Calculated properties

1. freestanding Hf₀.₅Zr₀.₅O₂ membrane with (001) faces and 6 cation layers, derived from the polar oIII polymorph (Pca2_1), polar axis c, Hf and Zr in alternate planes, with 3 H2O taken up on each face and 1 × (H⁺ taken off on the positive face and H⁺ added on the negative face) per 26 Å² cell: r²SCAN+rVV10 (remark: not checked against measurements) effective coordination number in cation layer 1 (counted from the polarization's positive face) 6.7, effective coordination number in cation layer 2 (counted from the polarization's positive face) 6.8, effective coordination number in cation layer 3 (counted from the polarization's positive face) 6.8, effective coordination number in cation layer 4 (counted from the polarization's positive face) 6.8, effective coordination number in cation layer 5 (counted from the polarization's positive face) 6.8, effective coordination number in cation layer 6 (counted from the polarization's positive face) 6.9
2. a free-standing (111) film of 5 cation layers cut from cubic P-43m HfO2, at -4.5% biaxial strain, bare, held to its symmetry: r²SCAN+rVV10 (remark: not checked against measurements; keeps its phase only while its symmetry is held) effective coordination number in cation layer 1 (counted from the polarization's positive face) 6.6, effective coordination number in cation layer 2 (counted from the polarization's positive face) 7.2, effective coordination number in cation layer 3 (counted from the polarization's positive face) 7.2, effective coordination number in cation layer 4 (counted from the polarization's positive face) 7.2, effective coordination number in cation layer 5 (counted from the polarization's positive face) 6.7
3. freestanding ZrO₂ membrane with (110) faces and 8 cation layers, derived from the polar oIII polymorph (Pca2_1), polar axis c, with 1 × (O replaced by 2 F) on each face per 37 Å² cell: r²SCAN+rVV10 (remark: not checked against measurements) effective coordination number in cation layer 1 (counted from the surface, mean of both faces) 5.8, effective coordination number in cation layer 2 (counted from the surface, mean of both faces) 6.4, effective coordination number in cation layer 3 (counted from the surface, mean of both faces) 6.7, effective coordination number in cation layer 4 (counted from the surface, mean of both faces) 6.7
4. free-standing rutile (P42/mnm) TiO₂(101) slab with 6 cation layers, 2×1 cell, with 5 HF taken up on each face per 50 Å² cell: r²SCAN+rVV10 (remark: not checked against measurements) effective coordination number in cation layer 1 (counted from the surface, mean of both faces) 5.5, effective coordination number in cation layer 2 (counted from the surface, mean of both faces) 5.9, effective coordination number in cation layer 3 (counted from the surface, mean of both faces) 5.9
5. (101̄0) slab in vacuum with 6 cation layers cleaved from bulk wurtzite AlN (space group P6_3mc), bare: r²SCAN+rVV10 (remark: not checked against measurements) effective coordination number in cation layer 1 (counted from the surface, mean of both faces) 3.4, effective coordination number in cation layer 2 (counted from the surface, mean of both faces) 4.0, effective coordination number in cation layer 3 (counted from the surface, mean of both faces) 4.0
6. free-standing rutile (P42/mnm) SnO₂(101) slab with 7 cation layers, bare: r²SCAN+rVV10 (remark: not checked against measurements) effective coordination number in cation layer 1 (counted from the surface, mean of both faces) 4.8, effective coordination number in cation layer 2 (counted from the surface, mean of both faces) 6.0, effective coordination number in cation layer 3 (counted from the surface, mean of both faces) 6.0, effective coordination number in cation layer 4 (counted from the surface, mean of both faces) 6.0
7. free-standing α-Ga₂O₃(0001) thin film (corundum, R3̄c, 6 cation layers), indexed on a 5.0 × 5.0 × 13.4 Å cell, bare: r²SCAN+rVV10 (remark: not checked against measurements) effective coordination number in cation layer 1 (counted from the surface, mean of both faces) 4.3, effective coordination number in cation layer 2 (counted from the surface, mean of both faces) 5.9, effective coordination number in cation layer 3 (counted from the surface, mean of both faces) 5.7